First-principles data

## TaTe (space group P-6m2, no. 187)
r2SCAN meta-GGA results
shear modulus G: 66 GPa
E-modulus: 171 GPa